Simulation summary

MgAl4As4Te (Cmc21), (100) surface; r2SCAN+rVV10; surface energy 0.73 J m-2
CuTaW3Mo3S14 (R3); r2SCAN+rVV10; bulk modulus B 69 GPa
ordered Cd₀.₇₅Zn₀.₂₅Te (I4̄2m); r2SCAN; electronic contribution to the dielectric constant from r2SCAN 7.61
YSGG garnet; PBEsol; mass per unit volume 5.24 g/cm3; decomposition energy ΔEd (compound minus competing phases) -16 meV/atom; vs experimental value: density = 5.2 g/cm³ (garnet)